Calculated properties

r2SCAN ΔSCF on r2SCAN+rVV10 geometries run on clean Ta(110), surface Ta atom (bonded to 10 Ta, and to 2 Cl of the adsorbate; 0.1 Å above the adsorbate-free surface's top heavy atom) beside reacted Si2Cl6 (split into ClSi (on Ta), 5 × Cl (on Ta) and Si (on Ta)), surface coverage 0.81 nm⁻² (remark: its lab check passed, but had no case like this; other products may be lower) finished: core-level Ta 4f7/2 binding energy (from the Fermi level, calibrated to one measured line) = 22.20 eV, core-level Ta 4f7/2 binding-energy shift (relative to the substrate's own line) = 0.64 eV, initial-state part of the Ta 4f7/2 shift (relative to the substrate's own line) = 0.72 eV, final-state (screening) part of the Ta 4f7/2 shift (relative to the substrate's own line) = -0.08 eV
PBEsol ΔSCF on r2SCAN+rVV10 geometries run on bare cubic TaN(100), distorted, surface Ta atom (bonded to 5 N, and to C of the adsorbate; 0.6 Å below the adsorbate-free surface's top heavy atom; one of 2 alike) beside intact adsorbed CoCp2, coverage 0.65 per nm² (remark: its lab check passed, but had no case like this; the thin slab distorts; the surface is metastable, as it has a lower form; partly dissociated, with a bond stretched by over 18%; the slab is probably too thin, so it may be 0.4 eV off; its calibration, in a metal, may not carry over) finished: core-level Ta 4f7/2 binding energy (from the Fermi level, calibrated to one measured line) = 23.63 eV
PBEsol ΔSCF on r2SCAN+rVV10 geometries run on amorphous Ta₂O₅ bearing 4.7 OH groups per square nanometer, surface Ta atom (bonded to 5 O, and to N of the adsorbate; 3.7 Å below the adsorbate-free surface's top heavy atom) beside the adsorbed product of the step O-Ti(NMe2)3* + H2O → O-Ti(NMe2)2(OH)* + HNMe2 (earlier: Ti(NMe2)4 binds at O-H and loses NMe2 as HNMe2), surface coverage 0.79 nm⁻² (remark: its lab check passed, but had no case like this; one small patch, and a learned potential made the glass; the surface is metastable, as it has a lower form; its calibration, in a metal, may not carry over; the product may have lower forms; less sure for a transition metal in a compound) finished: core-level Ta 4f7/2 binding energy (from the vacuum level of the adsorbate-free surface, calibrated to one measured line) = 30.14 eV